We ran DFT-r2SCAN on RbSr2GdSn12O16 (space group P3, no. 143) and found that its average volume per atom is 19 A^3/atom.

When Dy10TiSi9O34 (space group Cm, no. 8) is calculated with DFT-r2SCAN (remark: 4f levels left out), the calculated VBM–CBM gap is 3.9 eV.

When K3BaTcSb3F24(112) surface (space group Pmm2, no. 25) is calculated with DFT-r2SCAN, the specific surface energy is 0.2 J/m2.

We ran DFT-r2SCAN on the H interstitial in Ir5Be3Si2 (space group P2_12_12_1, no. 19) and found that its binding energy for single-H insertion is -0.62 eV, its relaxation volume Ω_rel of an interstitial hydrogen atom is 3.4 Å³ and its change in total magnetic moment of the cell on adding one H atom is 0.00 μ_B.

When CdZn2F6 (space group Pnma, no. 62) is calculated with DFT-r2SCAN, the bulk elastic modulus is 106 GPa.

When CaY7Si3O16(AsO4) (space group P1, no. 1) is calculated with DFT-r2SCAN, the G is 56 GPa and the modulus of elasticity is 139 GPa.

When BaZrN2 (space group P4/nmm, no. 129) is calculated with DFT-PBEsol, the G is 40 GPa and the modulus of elasticity is 108 GPa.

When Li2PbGeS3 (space group R3m, no. 160) is calculated with a fit to the RPA's screening (on r2SCAN's bands), the inverse screening radius is 1.20 Å⁻¹.

When Y2MgSiO6 (space group P2_1/c, no. 14) is calculated with DFT-r2SCAN, the bulk elastic modulus is 190 GPa.

We ran DFT-r2SCAN on CaGa4O7 (space group C2/c, no. 15) and found that its mass per unit volume is 4.41 g/cm3, its ΔE vs. competing phases is -2 meV atom⁻¹ and its cohesive energy per atom is 5.08 eV per atom.

We ran DFT-r2SCAN on Cr4C3N (space group R3m) and found that its calculated VBM–CBM gap is 0.0 eV.

When CaLuScO4 (space group Pnma, no. 62) is calculated with PBE0, the calculated VBM–CBM gap is 6.1 eV.

We ran r2SCANh on Mg11RuW12O48 (space group C2, no. 5) and found that its net spin moment is 0.0 μB per atom.

We ran DFT-r2SCAN on Ba4Ti2Nb4O13(100) surface (space group Fmm2, no. 42) and found that its E_vac − E_F is 0.9 eV.

We ran r2SCAN+rVV10 on LiVO3·H2O (space group P1) and found that its G is 28 GPa and its modulus of elasticity is 74 GPa.

We ran DFT-r2SCAN on CrB2O6 (space group Pnma, no. 62) and found that its mass per unit volume is 2.46 g/cm3, its ΔE vs. competing phases is 40 meV atom⁻¹ and its cohesive energy per atom is 5.78 eV per atom.